HSE06 with spin–orbit coupling predicts that holes in Rb2NaBiF6 (Fm-3m) (remark: The holes are so heavy that they may hop rather than move in bands, which the calculation assumes) has a Seebeck coefficient at 300 K (doping 1e+18 per cm³) of 806 μV/K, a Seebeck coefficient at 300 K (doping 1e+19 per cm³) of 608 μV/K, a Seebeck coefficient at 300 K (doping 1e+20 per cm³) of 409 μV/K and a Seebeck coefficient at 300 K (doping 1e+21 per cm³) of 207 μV/K.

r²SCAN with spin–orbit coupling predicts that mobile electrons in monoclinic Ag2IF·H2O (P21) has a Seebeck coefficient at 300 K (doping 1e+18 per cm³) of -332 μV/K, a Seebeck coefficient at 300 K (doping 1e+19 per cm³) of -150 μV/K and a Seebeck coefficient at 300 K (doping 1e+20 per cm³) of -42 μV/K.

HSE06 with spin–orbit coupling predicts that mobile electrons in B-Ta2O5 has a Seebeck coefficient at 300 K (doping 1e+18 per cm³) of -716 μV/K, a Seebeck coefficient at 300 K (doping 1e+19 per cm³) of -518 μV/K, a Seebeck coefficient at 300 K (doping 1e+20 per cm³) of -323 μV/K and a Seebeck coefficient at 300 K (doping 1e+21 per cm³) of -147 μV/K.

r²SCAN with spin–orbit coupling gives mobile electrons in rhombohedral K4ZnAs2 (R-3m) a Seebeck coefficient at 300 K (doping 1e+18 per cm³) of -326 μV/K, a Seebeck coefficient at 300 K (doping 1e+19 per cm³) of -146 μV/K and a Seebeck coefficient at 300 K (doping 1e+20 per cm³) of -40 μV/K.

r²SCAN with spin–orbit coupling predicts that p-type carriers in brownmillerite-type Ca2Al2O5 has a Seebeck coefficient at 300 K (doping 1e+18 per cm³) of 596 μV/K, a Seebeck coefficient at 300 K (doping 1e+19 per cm³) of 398 μV/K, a Seebeck coefficient at 300 K (doping 1e+20 per cm³) of 201 μV/K and a Seebeck coefficient at 300 K (doping 1e+21 per cm³) of 43 μV/K.

r²SCAN with spin–orbit coupling gives p-type carriers in diaspore (AlO(OH)) a Seebeck coefficient at 300 K (doping 1e+18 per cm³) of 645 μV/K, a Seebeck coefficient at 300 K (doping 1e+19 per cm³) of 447 μV/K, a Seebeck coefficient at 300 K (doping 1e+20 per cm³) of 253 μV/K and a Seebeck coefficient at 300 K (doping 1e+21 per cm³) of 94 μV/K.

HSE06 with spin–orbit coupling gives p-type carriers in triclinic ordered CuIn0.5Al0.5Se0.5S1.5 (P1) a Seebeck coefficient at 300 K (doping 1e+18 per cm³) of 558 μV/K, a Seebeck coefficient at 300 K (doping 1e+19 per cm³) of 364 μV/K, a Seebeck coefficient at 300 K (doping 1e+20 per cm³) of 198 μV/K and a Seebeck coefficient at 300 K (doping 1e+21 per cm³) of 87 μV/K.

HSE06 with spin–orbit coupling gives mobile electrons in rhombohedral CdGaPS (R3m) a Seebeck coefficient at 300 K (doping 1e+18 per cm³) of -240 μV/K, a Seebeck coefficient at 300 K (doping 1e+19 per cm³) of -86 μV/K and a Seebeck coefficient at 300 K (doping 1e+20 per cm³) of -24 μV/K.

HSE06 with spin–orbit coupling predicts that p-type carriers in trigonal S (P3221) has a Seebeck coefficient at 300 K (doping 1e+18 per cm³) of 596 μV/K, a Seebeck coefficient at 300 K (doping 1e+19 per cm³) of 400 μV/K, a Seebeck coefficient at 300 K (doping 1e+20 per cm³) of 222 μV/K and a Seebeck coefficient at 300 K (doping 1e+21 per cm³) of 94 μV/K.

r²SCAN with spin–orbit coupling predicts that p-type carriers in tetragonal ordered CaMgGe0.5Si0.5 (P4mm) (remark: The undoped crystal's own electrons and holes change the coefficient by 10 μV/K or more up to 10¹⁸ per cm³ at 300 K, up to 10¹⁹ at 600 K and up to 10²⁰ at 900 K, and the second set's often at heavier doping and lower temperature too. Those values hang on the gap, and on giving electrons and holes the same relaxation time. r2SCAN usually makes a gap too narrow. HSE06 gives these bands a gap of 0.45 eV) has a Seebeck coefficient at 300 K (doping 1e+18 per cm³) of 500 μV/K, a Seebeck coefficient at 300 K (doping 1e+19 per cm³) of 338 μV/K, a Seebeck coefficient at 300 K (doping 1e+20 per cm³) of 170 μV/K and a Seebeck coefficient at 300 K (doping 1e+21 per cm³) of 34 μV/K.

HSE06 with spin–orbit coupling predicts that mobile electrons in monoclinic SrCuInS3 (P21/m) has a Seebeck coefficient at 300 K (doping 1e+18 per cm³) of -320 μV/K, a Seebeck coefficient at 300 K (doping 1e+19 per cm³) of -144 μV/K, a Seebeck coefficient at 300 K (doping 1e+20 per cm³) of -55 μV/K and a Seebeck coefficient at 300 K (doping 1e+21 per cm³) of -46 μV/K.

r²SCAN with spin–orbit coupling predicts that mobile electrons in orthorhombic Ag2SnTe2S (Cmc21) (remark: The undoped crystal's own electrons and holes change the coefficient by 10 μV/K or more up to 10¹⁸ per cm³ at 300 K, up to 10¹⁹ at 600 K and up to 10¹⁹ at 900 K, and the second set's often at heavier doping and lower temperature too. Those values hang on the gap, and on giving electrons and holes the same relaxation time. r2SCAN usually makes a gap too narrow. HSE06 gives these bands a gap of 0.52 eV) has a Seebeck coefficient at 300 K (doping 1e+18 per cm³) of -176 μV/K, a Seebeck coefficient at 300 K (doping 1e+19 per cm³) of -66 μV/K and a Seebeck coefficient at 300 K (doping 1e+20 per cm³) of -59 μV/K.

HSE06 with spin–orbit coupling gives mobile electrons in orthorhombic Ba5As2O2 (Ima2) a Seebeck coefficient at 300 K (doping 1e+18 per cm³) of -340 μV/K, a Seebeck coefficient at 300 K (doping 1e+19 per cm³) of -161 μV/K, a Seebeck coefficient at 300 K (doping 1e+20 per cm³) of -72 μV/K and a Seebeck coefficient at 300 K (doping 1e+21 per cm³) of -24 μV/K.

HSE06 with spin–orbit coupling predicts that p-type carriers in orthorhombic Rb2Pt(CN)4 (Imma) has a Seebeck coefficient at 300 K (doping 1e+18 per cm³) of 657 μV/K, a Seebeck coefficient at 300 K (doping 1e+19 per cm³) of 458 μV/K, a Seebeck coefficient at 300 K (doping 1e+20 per cm³) of 257 μV/K and a Seebeck coefficient at 300 K (doping 1e+21 per cm³) of 40 μV/K.

HSE06 with spin–orbit coupling predicts that mobile electrons in tetragonal SrCuTeF (P4/nmm) has a Seebeck coefficient at 300 K (doping 1e+18 per cm³) of -379 μV/K, a Seebeck coefficient at 300 K (doping 1e+19 per cm³) of -192 μV/K, a Seebeck coefficient at 300 K (doping 1e+20 per cm³) of -70 μV/K and a Seebeck coefficient at 300 K (doping 1e+21 per cm³) of -41 μV/K.

HSE06 with spin–orbit coupling gives electrons in BaSn2F6 (C2/c) a Seebeck coefficient at 300 K (doping 1e+18 per cm³) of -639 μV/K, a Seebeck coefficient at 300 K (doping 1e+19 per cm³) of -441 μV/K, a Seebeck coefficient at 300 K (doping 1e+20 per cm³) of -248 μV/K and a Seebeck coefficient at 300 K (doping 1e+21 per cm³) of -81 μV/K.

r²SCAN with spin–orbit coupling gives mobile electrons in monoclinic Bi2Ge2O7 (C2/m) a Seebeck coefficient at 300 K (doping 1e+18 per cm³) of -425 μV/K, a Seebeck coefficient at 300 K (doping 1e+19 per cm³) of -233 μV/K, a Seebeck coefficient at 300 K (doping 1e+20 per cm³) of -80 μV/K and a Seebeck coefficient at 300 K (doping 1e+21 per cm³) of -20 μV/K.

HSE06 with spin–orbit coupling gives mobile electrons in monoclinic Ag2HgGeTe3S (Cm) a Seebeck coefficient at 300 K (doping 1e+18 per cm³) of -262 μV/K, a Seebeck coefficient at 300 K (doping 1e+19 per cm³) of -121 μV/K and a Seebeck coefficient at 300 K (doping 1e+20 per cm³) of -66 μV/K.

r²SCAN with spin–orbit coupling predicts that mobile electrons in rhombohedral Sr3MgPdO6 (R-3c) (remark: The electrons are so heavy that they may hop rather than move in bands, which the calculation assumes) has a Seebeck coefficient at 300 K (doping 1e+18 per cm³) of -832 μV/K, a Seebeck coefficient at 300 K (doping 1e+19 per cm³) of -633 μV/K, a Seebeck coefficient at 300 K (doping 1e+20 per cm³) of -435 μV/K and a Seebeck coefficient at 300 K (doping 1e+21 per cm³) of -239 μV/K.

HSE06 with spin–orbit coupling predicts that electrons in Li2W2O7 (P-1) (remark: The electrons are so heavy that they may hop rather than move in bands, which the calculation assumes) has a Seebeck coefficient at 300 K (doping 1e+18 per cm³) of -692 μV/K, a Seebeck coefficient at 300 K (doping 1e+19 per cm³) of -494 μV/K, a Seebeck coefficient at 300 K (doping 1e+20 per cm³) of -298 μV/K and a Seebeck coefficient at 300 K (doping 1e+21 per cm³) of -119 μV/K.

r²SCAN with spin–orbit coupling gives mobile electrons in Ruddlesden-Popper Ba2ZrO4 a Seebeck coefficient at 300 K (doping 1e+18 per cm³) of -522 μV/K, a Seebeck coefficient at 300 K (doping 1e+19 per cm³) of -324 μV/K, a Seebeck coefficient at 300 K (doping 1e+20 per cm³) of -131 μV/K and a Seebeck coefficient at 300 K (doping 1e+21 per cm³) of -21 μV/K.

HSE06 with spin–orbit coupling gives holes in chalcopyrite MgSiN2 (I-42d) a Seebeck coefficient at 300 K (doping 1e+18 per cm³) of 686 μV/K, a Seebeck coefficient at 300 K (doping 1e+19 per cm³) of 488 μV/K, a Seebeck coefficient at 300 K (doping 1e+20 per cm³) of 296 μV/K and a Seebeck coefficient at 300 K (doping 1e+21 per cm³) of 140 μV/K.

HSE06 with spin–orbit coupling predicts that p-type carriers in rhombohedral TlClO3 (R3m) has a Seebeck coefficient at 300 K (doping 1e+18 per cm³) of 693 μV/K, a Seebeck coefficient at 300 K (doping 1e+19 per cm³) of 496 μV/K, a Seebeck coefficient at 300 K (doping 1e+20 per cm³) of 303 μV/K and a Seebeck coefficient at 300 K (doping 1e+21 per cm³) of 149 μV/K.

HSE06 with spin–orbit coupling gives holes in HgBeSe2 (I-42d) a Seebeck coefficient at 300 K (doping 1e+18 per cm³) of 480 μV/K, a Seebeck coefficient at 300 K (doping 1e+19 per cm³) of 290 μV/K, a Seebeck coefficient at 300 K (doping 1e+20 per cm³) of 134 μV/K and a Seebeck coefficient at 300 K (doping 1e+21 per cm³) of 48 μV/K.